{"compound": "orthorhombic Mg3AsP", "space_group": "No. 67", "method": "PBEsol", "remark": "doubtful: the cell and its end members may not have kept one structure", "mixing energy relative to Mg3P2 and Mg3As2 in the Pn-3m structure [meV per atom]": 1.055}
{"compound": "MgFeF4", "system": "(100) film, about 10 Å thick ({110} on the underlying tetragonal axes), with H for the outermost F", "method": "revPBE", "work function φ [eV]": 4.6}
{"compound": "rhombohedral AlIr", "space_group": "No. 166", "system": "neutral Al-on-Ir antisite (Al_Ir), Al-rich environment, 32 atoms per supercell", "method": "PET-MAD-S 1.6 (machine-learned potential)", "ΔEf [eV]": -0.2}
{"compound": "CaCu5-type lanthanum pentanickel", "system": "neutral La vacancy (V_La), La-rich environment, 36 atoms per supercell", "method": "PBEsol", "ΔEf [eV]": 4.9}
{"compound": "rhombohedral MnBi2Te4", "space_group": "No. 166", "system": "sheet, 1-layer slab", "method": "optB88-vdW", "ionisation energy [eV]": 4.8}
{"compound": "tetragonal InHCl2", "space_group": "No. 123", "method": "LAK", "remark": "doubtful: the gap is so narrow that the bands may be crossed or inverted", "calculated electronic band gap [eV]": 0.1}
{"compound": "Ga2S2Te", "space_group": "I41md", "system": "Pb substituting for Ga, 1 in 12", "method": "r2SCAN+rVV10", "M_tot per cell [μ_B]": 1, "highest spin magnetic moment among all atomic sites [μ_B]": 0.205}
{"compound": "hexagonal RhCo", "space_group": "No. 187", "system": "(11-20) face, d_slab = 7.9 Å", "method": "PBEsol", "work function φ [eV]": 4.5}
{"compound": "rhombohedral magnesium hafnate", "space_group": "No. 148", "method": "MACE-MPA-0 (machine-learned potential)", "elastic stiffness coefficient c44 [GPa]": 65.52, "ν_VRH": 0.281, "longitudinal acoustic velocity (polycrystalline average) [km/s]": 5.850, "vt (polycrystal) [km/s]": 3.230, "θD^el [K]": 470.5}
{"compound": "tetragonal Ti3NbN4", "space_group": "No. 123", "method": "MACE-MPA-0 (machine-learned potential)", "ΔHf [eV per atom]": -1.6}
{"compound": "layered lithium cobaltate", "method": "PBEsol", "lattice parameter along the a axis [Å]": 2.815, "lattice parameter c [Å]": 13.82, "ρ [g/cm^3]": 5.143, "mean nearest-neighbor separation [Å]": 1.952, "shortest interatomic contact [Å]": 1.908, "experiment": "a = 2.814, c = 14.052 Å (α-NaFeO2 type), density = 5.05 g/cm³ (layered rhombohedral)"}
{"compound": "tetragonal ordered Hf0.5Ti0.5O2", "space_group": "No. 113", "system": "(100) face, d_slab = 9.5 Å", "method": "PBE", "electron affinity [eV]": 4.5}
{"compound": "Cd2ZnS2Se", "space_group": "Imm2", "system": "(010) surface, 6.2 Å film", "method": "PBE", "electron affinity [eV]": 4.1}
{"compound": "Hf3C2N", "system": "(001) film, approximately 14 Å thick, with Si on the outermost C sites", "method": "PBEsol", "work function φ [eV]": 4.2}
{"compound": "tetragonal Ba2TiTaO6", "space_group": "No. 123", "system": "neutral Ta interstitial (Ta_i), relative to the pure elements, supercell of 30 atoms", "method": "PBE", "ΔEf [eV]": 9.2}
{"compound": "rhombohedral Cd2NF", "space_group": "No. 166", "system": "(11-20) face, d_slab = 3.5 Å", "method": "PET-MAD-S 1.6 (machine-learned potential)", "surface formation energy [J m⁻²]": 0.9}
{"compound": "rocksalt strontia", "system": "(001) face, d_slab = 15.6 Å", "method": "PBEsol", "electron affinity [eV]": 1.1, "experiment": "SrO (Fm-3m): electron affinity = 1 eV"}
{"compound": "rhombohedral Ge3Si11", "space_group": "No. 160", "system": "neutral Ge vacancy (V_Ge) (next to 3 Ge and 1 Si), 42-atom supercell", "method": "r²SCAN", "M_tot per cell [μ_B]": 0.022, "highest spin magnetic moment among all atomic sites [μ_B]": 0.002}
{"compound": "trigonal CaCd2P2", "space_group": "No. 164", "system": "(11-20) face, d_slab = 8.5 Å", "method": "PBE", "electron affinity [eV]": 3.6}
{"compound": "orthorhombic Ni3Sn", "space_group": "No. 59", "system": "neutral Ni vacancy (V_Ni) (site 1 of 2), 32-atom supercell", "method": "PBEsol", "density of electronic states g(E) within roughly 0.4 eV on either side of the Fermi level [states/eV per atom]": 0.805}
{"compound": "trigonal niobium disilicide", "space_group": "No. 153", "system": "neutral Nb vacancy (V_Nb), Nb-rich environment, 27 atoms per supercell", "method": "SevenNet-0 (machine-learned potential)", "ΔEf [eV]": 2.8}
{"compound": "β-silicon nitride", "system": "(0001) face, d_slab = 7.3 Å", "method": "r2SCAN+D3(BJ)", "calculated electronic band gap [eV]": 2.3, "experiment": "bulk Si3N4 (amorphous): band gap = 5.0 eV (approximate value)"}
{"compound": "Ba3SrS4", "space_group": "Pm-3m", "system": "La substituting for Sr, 1 in 4", "method": "PBE", "lattice parameter along the a axis [Å]": 6.344, "average of the 6 shortest interatomic distances from the doping site [Å]": 3.029, "change in cell volume per atom [%]": -1.003}
{"compound": "orthorhombic AuCuSn2", "space_group": "No. 58", "system": "(001) face, d_slab = 8.7 Å", "method": "SCAN", "density of electronic states g(E) within roughly 0.2 eV on either side of the Fermi level [states/eV per atom]": 0.344}